Calculated properties

According to PBE0-D3(BJ)//ωB97X-D3(BJ), the gas-phase dissociative electron attachment e⁻ + AlH(OMe)2 → Al(OMe)2 + H⁻ (remark: not checked against measurements) has a thermochemical reaction threshold ΔE(0 K) of 2.87 eV.
At the r2SCAN + T-matrix and Boltzmann transport level, V_Al in AlN (charge state -3, free-carrier scattering neglected, directionally averaged) (remark: this method missed its lab check on dopants that give free carriers; the defect's scattering is probably a little low; a lower structure may have been missed; this charge state may not be the stable one) shows a κ_L at 300 K with 1 × 10¹⁷ defects/cm³ of 344 W/(m K), a κ_L at 300 K with 1 × 10¹⁸ defects/cm³ of 336 W/(m K), a phonon thermal conductivity at 300 K and a defect density of 1 × 10¹⁹ cm⁻³ of 280 W/(m K), a κ_latt(300 K) at a defect concentration of 1×10²⁰ cm⁻³ of 139 W/(m K) and a lattice thermal conductivity κ_L (300 K, 1e21 defects/cm³) of 43.9 W/(m K).